Calculated properties

CuAsO4 (space group C2/c), neutral Cu vacancy, vs. pure elements, 36 atoms/cell by PBEsol => formation energy 5.92 eV
TiTaCo2 (space group P4/mmm), (110) slab, 4.0 Å thick by EAM (force field) => E_surf 1.98 J/m²
MoRh2Zn (space group P4/mmm) by PET-OMAD-S (machine-learned potential) => enthalpy of formation -0.32 eV/atom
Si2CGe (space group Fmm2), (110) slab, 13.0 Å thick by r²SCAN+D3(BJ) => ionisation energy 4.85 eV
Nb2AlC MAX phase (space group P6_3/mmc), Cr-for-Nb substitution, on 1 of 16 sublattice sites by r²SCAN => density of states N(E) averaged over approximately E_F ± 0.4 eV 0.388 states/eV per atom
Sr4Li4CuAg3O8 (space group Pm) by r²SCAN => harmonic average of the effective mass of holes over crystal directions 1.173 m₀
Hf2VS4Se2 (space group C2/m) by rVV10 => atomic volume 22.1 Å3/atom
Ca2Ru3O8 (space group C2/m), (110) slab, 9.9 Å thick by PBEsol (remark: doubtful) => work function 4.39 eV
Ag4CuNi4 (space group C2/m) by PBEsol+DMFT => largest long-lived d-shell local moment in the paramagnetic state 0.371 μB, largest unscreened (instantaneous) d-shell local moment 1.014 μB, quasiparticle mass renormalisation 2.411
CaY4Pt5, (101) film, about 10 Å thick ({510} on the underlying cubic axes) by r²SCAN => density of states N(E) averaged over approximately E_F ± 0.2 eV 0.534 states/eV per atom
Sc2SbTe (space group P4/mmm), (110) slab, 11.6 Å thick by BEEF-vdW => density of states N(E) averaged over approximately E_F ± 0.2 eV 0.606 states/eV per atom
SrCa5Zn4 (space group P4/mmm), (110) slab, 10.4 Å thick by PBEsol => E_surf 0.63 J/m²
LaTl2P2S7 (space group C2/m) by r²SCAN => a-axis length 20.82 Å, length of lattice vector b 6.687 Å, length of lattice vector c 9.671 Å
KLiS, (100)-cut slab, ≈13 Å thick, K → Cs substitution at the outermost K sites by PBEsol => electron affinity (EA) 1.16 eV
In7P6Sb (space group R3m), neutral P vacancy (site 2 of 6), vs. pure elements, 42 atoms/cell by PET-OMat-S (machine-learned potential) => formation energy 2.18 eV
corundum-type gallia, Zn-for-Ga substitution, on 1 of 16 sublattice sites by LDA => cell spin magnetic moment 1 μB, largest local spin magnetic moment μ_spin 0.106 μB
Sr4SbTe3 (space group Pm-3m), Pb substituting for Sb, 1 in 4 by AM05 => density of states N(E) averaged over approximately E_F ± 0.4 eV 0.467 states/eV per atom
nickel(II) aluminate (NiAl2O4) (space group I4_1/amd), W-for-Ni substitution, on 1 of 4 sublattice sites by PBEsol (remark: doubtful) => substitutional energy 1.34 eV
Mn2Fe4Ni (space group R-3m), (10-11) slab, 10.5 Å thick by MEAM (force field) => E_surf 1.99 J/m²
Ru3Ir2 (space group P-6m2), Au substituting for Ir (site 1 of 2), 6.25% Au by PBEsol => density of states N(E) averaged over approximately E_F ± 0.4 eV 0.902 states/eV per atom
Mo4Cr3 (space group Cmmm), W substituting for Mo (14-fold site), 1 in 16 by OFR2 => density of states N(E) averaged over approximately E_F ± 0.4 eV 0.959 states/eV per atom
Ru3CoNiAl5 (space group P4mm), (110) slab, 4.2 Å thick by MACE-MPA-0 (machine-learned potential) => E_surf 2.09 J/m²
Ba3In2O5Cl2 (space group I4/mmm) by rev-vdW-DF2 => calculated widest DOS gap near the Fermi level E_F 1.556 eV, calculated highest occupied to lowest unoccupied eigenvalue gap 1.556 eV
Nb2IrAl3 (space group P6_3/mmc), (10-10) slab, 8.9 Å thick by PBEsol => work function 3.98 eV
Ga3AlSe4 (space group P3m1), In substituting for Al (site 2 of 2), 25% In by HSE06+D3 (remark: doubtful: two programs disagree under rVV10) => length of lattice vector c 32.98 Å
MgPb6S7 (space group C2/m), (001) surface, 9.1 Å film by LDA => calculated direct band gap 1.269 eV
Pt2PdAl (space group P4/mbm), Zn-for-Al substitution, on 1 of 8 sublattice sites by HSE06 (remark: doubtful: the cells may differ in a second way, such as a distortion that only some of them made, so their differences needn't come from the stated change) => density of states N(E) averaged over approximately E_F ± 0.4 eV 0.387 states/eV per atom
IrAsTe (space group P2_1/c), (001) slab, 12.4 Å thick by PBEsol => E_surf 1.05 J/m²
pirquitasite (AZTS) (space group I-4), Ge-for-Sn substitution, on 1 of 4 sublattice sites by r²SCAN => substitutional energy 0.15 eV
YTlGeBr6 (space group P312), (11-20) slab, 3.6 Å thick by r²SCAN (remark: doubtful: the cell's symmetry or starting geometry may have kept it from a lower structure) => electron affinity (EA) 3.85 eV
BeZnSn2As4 (space group I-4), (100) slab, 5.7 Å thick by r²SCAN => E_surf 0.84 J/m²
IrRhPd (space group P-3m1), (10-10) surface, 7.0 Å film by LDA (remark: doubtful: it includes the strain energy of another functional's geometry) => E_surf 3.02 J/m²